Computed values

- orthorhombic SbTaO4 (Pmn21): SevenNet-l3i5 (machine-learned potential) formation energy -2.03 eV per atom